First-principles data

Within r2SCAN, the (010) surface of Co4HfZrSi4 in C2/m (3.7 Å film) is found to have a surface formation energy of 2.58 J m-2.
Within r2SCAN+SOC, the InBTeF₄ (1 1 0) surface in F-43m, #216 (10.9 Å thick) (remark: doubtful: it includes the strain energy of another functional's geometry) is found to have a surface formation energy of -0.73 J m-2.
Within PBE, the (111) surface of Li2O in Fm-3m (10.7 Å film) is found to have a surface formation energy of 0.53 J m-2.
Within PBE, the antifluorite potassium sulphide (1 1 1) surface (12.7 Å thick) (remark: doubtful: it includes the strain energy of another functional's geometry) is found to have a surface formation energy of 0.17 J m-2.
the Sn₄C₃Ge (11-20) surface in R3m, #160 (5.7 Å thick) was studied in PET-MAD-S 1.6 (machine-learned potential), where its surface formation energy equals 0.69 J m-2.
Within r2SCAN, the (11-20) surface of MnCo in P-6m2 (8.5 Å film) (remark: doubtful: it includes the strain energy of another functional's geometry) is found to have a surface formation energy of 3.67 J m-2.
the ordered Hf₀.₅Ti₀.₅Si₂ (0 0 1) surface in C2/m, #12 (6.4 Å thick) was studied in PET-MAD-S 1.6 (machine-learned potential), where its surface formation energy equals 1.70 J m-2.
Within PBE, the WGeSi (1 1 0) surface in I4mm, #107 (7.0 Å thick) is found to have a surface formation energy of 1.90 J m-2.
The (010) surface of Li5AlO4 in Pmmn (6.4 Å film) was studied in TPSS (remark: doubtful: it includes the strain energy of another functional's geometry), where its surface formation energy equals 0.96 J m-2.
Within SevenNet-l3i5 (machine-learned potential), the CoTiSi (1 0 0) surface in Pnma, #62 (12.1 Å thick) is found to have a surface formation energy of 2.21 J m-2.
the magnesium metagermanate (1 0 0) surface in C2/m, #12 (10.7 Å thick) was studied in PBEsol, where its surface formation energy equals 0.91 J m-2.
the rocksalt tin monoselenide (0 0 1) surface (17.8 Å thick) was studied in PBEsol, where its surface formation energy equals 0.21 J m-2.
the FeLiN (11-20) surface in P6₃mc, #186 (4.4 Å thick) was studied in PBEsol (remark: doubtful), where its surface formation energy equals 1.91 J m-2.
Within SevenNet-0 (machine-learned potential), the (100) surface of rutile SnO2 in P42/mnm (11.9 Å film) is found to have a surface formation energy of 1.03 J m-2.
Within PBE, the (001) surface of SnF2 in P41212 (10.6 Å film) is found to have a surface formation energy of 0.14 J m-2.
Within PBE, the β-MgAgSb (1 0 0) surface in P4/nmm, #129 (4.5 Å thick) is found to have a surface formation energy of 0.36 J m-2.